Computed values

We ran r2SCAN meta-GGA on Ga2 Mo1 O6 (P42/mnm) and found that its ΔEf is -2.0 eV/atom.
When Co2GaN3 (Imm2) is calculated with r2SCAN meta-GGA, the ΔEf is 0.0 eV/atom.
When Ca1 Se1 Sr1 Te1 (Pnma) is calculated with r2SCAN+rVV10, the ΔEf is -2.1 eV/atom.
We ran r2SCAN+U on Cu1 Mg20 Mn1 O24 (P2/m) and found that its ΔEf is -2.8 eV/atom.